Computed values

isotropic Eliashberg theory in r²SCAN gives aluminum titanium nitride (Al2Ti5N3) in R-3m a superconducting critical temperature Tc from the isotropic Eliashberg equations of 1.3 K.
HSE06 hybrid DFT gives magnesium cadmium zinc telluride (Mg2CdZn2Te5) in I-4m2 a calculated band gap Eg of 2.24 eV.
r2SCAN meta-GGA predicts that the intermetallic SrAu2Al2(1 1 3) surface in P4/nmm has an E_surf of 1.01 J/m^2.
r2SCAN meta-GGA gives barium zirconium oxide (Ba4Zr3O10) in I4/mmm a static dielectric constant κ of 40.9.
r²SCAN+rVV10 gives the (-1 2 2) facet of bismuth tantalum oxide (Bi3TaO7) in P-1 (remark: perhaps lowered by a distortion) an E_surf of 0.71 J/m^2.
r2SCAN meta-GGA gives titanium vanadium carbide (TiV5C6) in C2/m a bulk resistivity at room temperature of 45.1 μΩ cm.
r2SCAN meta-GGA predicts that intermetallic K3Tl3Bi2 in Cmcm has a modulus of rigidity of 6 GPa and a Young's modulus of 17 GPa.
r2SCAN meta-GGA predicts that the (010) surface of Na3CuO2 in Ibam has an E_surf of 0.81 J/m^2.
r²SCAN+rVV10 predicts that K2MgGeTe4 in I-42m has a calculated smallest direct band-gap energy Eg,dir of 0.97 eV.
a photodiode's simulation (drift-diffusion, with HSE06's gap and AMSET on r²SCAN's bands) gives barium platinum oxide (Ba4Pt3O9) in P1 a photodiode 3 dB bandwidth of 0.04 GHz, a bandwidth × quantum efficiency of 0.04 GHz, a photodiode saturation current density of 3.69 A/cm² and a quantum efficiency under 248 nm illumination of 100 %.
r2SCAN meta-GGA gives ScCoSi in Pnma a B0 of 127 GPa.
linear response in r²SCAN gives CsCl-type YCd an electron-phonon coupling constant of 0.36.
r2SCAN meta-GGA gives strontium iridium germanide (SrIrGe3) in I4mm a ρ_calc of 8.16 g/cm³, a formation energy with respect to competing phases of -44 meV/atom, a crystal binding energy relative to isolated atoms of 4.69 eV atom⁻¹ and a density of states at the Fermi level of 0.32 per eV per atom.
rev-vdW-DF2 predicts that Sb4O5Cl2 in P21/c has a formation energy per atom of -1.35 eV atom⁻¹. In experiments on Sb4O5Cl2 (P21/c), the formation enthalpy is -354.5 kcal/mol (298 K).
r²SCAN+rVV10 predicts that intermetallic MnSn4 in I4/mmm has a ρ_calc of 7.03 g/cm³, a formation energy with respect to competing phases of 42 meV/atom, a crystal binding energy relative to isolated atoms of 3.45 eV atom⁻¹ and a density of states at the Fermi level of 0.38 per eV per atom.
Boltzmann equation in r²SCAN predicts that ordered Mg0.5Cd0.5Te in P-4m2 has a wave-like tunneling fraction of the lattice thermal conductivity at 300 K from the Boltzmann transport equation with r2SCAN of 0.72 %, a ratio of maximum to minimum directional lattice thermal conductivity at 300 K from the Boltzmann transport equation with the r2SCAN functional of 1.16, a κ_lat along the lowest-conductivity axis (T = 300 K, BTE, r²SCAN) of 5.38 W m-1 K-1, a mean phonon Γ/ω at 300 K (r2SCAN BTE) of 1.18 % and a κl,avg at T = 300 K (r²SCAN) of 5.9 W m-1 K-1.